[PBEsol] Si: the Si(001) surface with 1 Br, 1 P and 1 Si added, structure 03828a: energy difference ΔE with respect to the starting configuration = -0.45 eV